Calculated properties

We ran r2SCAN on LiHFeAsO₅ in P1̄ (remark: not the ground state) and found that its largest spin moment on one atom is 4.136 μB.
When a (0001)-oriented slab of Mo₃BaTe₃ (ca. 11 Å thick) is calculated with PBEsol, the work function is 3.35 eV.
When Pd incorporated on the Cu sublattice in ZnCu₄Ni₄ in I4/mmm (1 out of 12) is calculated with r2SCAN, the density of states within about 0.4 eV of the Fermi level is 1.005 states/eV per atom.
When CuPdLa₂Ge₂ in P6̄m2 is calculated with r2SCAN+D3(BJ), the density of states within about 0.4 eV of the Fermi level is 0.587 states/eV per atom.
When Cu₂Ag₃Co(100) in C2/m (film 4.1 angstroms in thickness) is calculated with HSE12 (remark: doubtful: it includes the strain energy of another functional's geometry), the surface energy is 1.07 J/m².
When the (10-10) surface of MnCo in P-3m1 (6.3 Å film) is calculated with AM05 (remark: doubtful), the net magnetic moment is 0.78 μB per atom.
We ran HSE06+D3 on InSb₃S₂Te₄ in Pm (remark: doubtful: the cells may differ in a second way, such as a distortion that only some of them made, so their differences needn't come from the stated change) and found that its lattice constant a is 7.198 Å, its lattice constant b is 4.121 Å, its lattice constant c is 10.44 Å, its density is 5.793 g/cm³, its mean distance to the nearest neighbour is 2.735 Å and its β of the conventional cell is 102.4 °.
When YB₂C₂(101) in I4/mcm (film 10.6 angstroms in thickness) is calculated with WC, the density of states within about 0.2 eV of the Fermi level is 0.187 states/eV per atom.
We ran r2SCAN on Ti₁₂C₃ON₂ in Cmm2 (remark: doubtful: the cell and its end members may not have kept one structure) and found that its energy of mixing from Ti6C2N and Ti6O2N in the P42/mnm structure is -14.50 meV/atom.
We ran PBEsol on Al₄CuIr₂(101̄1) in R3̄m (film 10.8 angstroms in thickness) and found that its surface energy is 2.16 J/m².
We ran r2SCAN on TiZr₂GeO₈ in Cmmm and found that its volume is 11.4 Å³ per atom.
When a nanosheet of Bi₂S₂Se in R3̄m (thickness 1 layer) is calculated with N12-SX, the electron affinity is 4.93 eV.